When an O vacancy holding one H (charge 0; as H on metal; the missing O was bonded to 1 In, 1 Ga and 1 Zn; nearest metals In at 1.7 Å, Zn at 2.2 Å, Zn at 3.2 Å, In at 3.4 Å and Ga at 3.4 Å) in underdense amorphous InGaZnO4 of density 4.75 g/cm³ is calculated with LAK on r2SCAN geometries (remark: not checked against measurements; a learned potential made the glass; this form is never the stable one in HSE06), the standard deviation of the whole ESR pattern from In, Ga and H hyperfine splittings is 579.0 mT, the standard deviation of the whole ESR pattern from In, Ga and H hyperfine splittings (without the nucleus that adds most) is 12.3 mT and the participation ratio of the spin (as a share of a cell of about 170 atoms) is 0.026.

We ran r2SCAN+rVV10 on bis(cyclopentadienyl)dimethylhafnium adsorbed on a full inhibitor layer of butylphosphonic acid (bound by BuPO3H2 + OH* → PC4H10O3* + H2O; 3.4 per nm²) on amorphous SiO2 with 4.1 OH per nm² (1.45 nm² cell) (remark: one patch of a glass that a learned potential made; the slab has a lower form) and found that its shortest distance from the molecule's H to an inhibitor's O is 2.42 Å, its height of the precursor's Hf above the undisturbed layer's top heavy atom is 0.5 Å and its net Bader charge of the adsorbed molecule is 0.02 e.